Calculated properties

Within DFT (r2SCAN), the 9 O atoms (those within 4 Å of the defect) at interstitial H (charge -1; as H on metal; nearest metals Zn at 1.7 Å, In at 2.0 Å, Zn at 2.5 Å, Zn at 3.2 Å and In at 3.3 Å) in a-In-Zn-O (cation ratio In:Zn = 5:1) (remark: not checked against measurements; a learned potential made the glass; usually not the lowest form at this charge; without the cell's charged background, about 0.2 eV higher per unit of positive charge) is found to have an average O 1s XPS binding-energy shift (initial-state approximation, referenced to the same atoms without the defect) of -0.08 eV.